With GGA-PBEsol, we obtain for the (310) surface of Hf4NiGa (P4/mcc) (without spin polarization) a work function of 3.93 eV.
Calculations on the (100) surface of CaMgTl (Pnma) with r2SCAN+rVV10 yield a work function of 2.78 eV.
With r²SCAN, we obtain for the (001) surface of ScWSi (Pnma) a work function of 3.76 eV.
With r²SCAN, we obtain for the (221) surface of W5Pt3 (Cmmm) a work function of 5.15 eV.